First-principles data

Formula	Symmetry	System	Method	Remark	dNN(As–Sc) at q = -3 [Å]
cubic Sc2O3	Ia-3	interstitial As	DD-RSH-CAM	the guest may have taken a host atom's site	2.36